Computed values

Q: What does r²SCAN+rVV10 give for the reaction B-N + NH3 → B-NH2 + H-N of one molecule with one B-N bond in H-containing amorphous SiBCN (8 at.% H, simulated as Si28B24N54C8H10) (at one 1.44 Å bond picked as typical, with the attacked B bonded to 2 N and 1 C, and the leaving N to 2 B and 1 Si at angles of 98° and 129° to the bond, before the molecule comes) (remark: the glass is a bond-switching model)?
A: The net charge on the attacked B by Bader partitioning is 2.14 e and the partial charge (Bader) on the leaving N is -2.27 e.

Task: estimate the LDA on r²SCAN+rVV10 geometries result for a freestanding (001)-oriented HfO2 thin film 6 cation layers thick, cut from the ferroelectric orthorhombic Pca2_1 phase (c as the polar axis, each termination takes up 1 HF per cell of area 26 Å², terminations named for their as-cleaved polarity) (remark: not checked against measurements; the film left that phase as it relaxed, and what it became depends on the search).
Answer: surface excess energy per unit area relative to the parent crystal and gaseous HF at 0 K, averaged over both sides 0.293 J m-2 and excess energy over the bulk monoclinic (P21/c) polymorph and free HF molecules at 0 K 128.4 meV per cation

Q: What does r²SCAN+rVV10 give for a single Ag adatom at a close-packed step on Ag(100)?
A: The E_step − E_terrace (adatom at the lower step edge) is -0.319 eV.

Q: What does HSE06 give for Fe incorporated on the La sublattice in hexagonal La2O3 [No. 164] (lowest-energy configuration for each charge state) (remark: not checked against measurements)?
A: The relaxation volume in charge state +1 with the Fermi level at the valence band maximum is -1.5 Å3 and the relaxation volume ΔV_rel of the +1 charge state, Fermi energy at the conduction band edge is -0.7 Å3.